{"compound": "amorphous InGaZnO4 (cooled at 270 K/ps)", "system": "O atom (bonded to 2 Ga; 2.90 Å from the defect) at an O vacancy holding one H (charge +1; as H on metal; the missing O was bonded to 2 In and 1 Zn; nearest metals Zn at 1.9 Å, In at 2.1 Å, In at 2.3 Å, Ga at 3.2 Å and Ga at 3.3 Å)", "method": "r²SCAN", "remark": "not checked against measurements; a learned potential made the glass; without the cell's charged background, about 0.2 eV higher per unit of positive charge; with the core hole its sign may differ", "initial-state O 1s binding-energy shift (relative to its element's mean in the defect-free film) [eV]": -0.18, "initial-state O 1s binding-energy shift (relative to the same atom without the defect) [eV]": 0.10}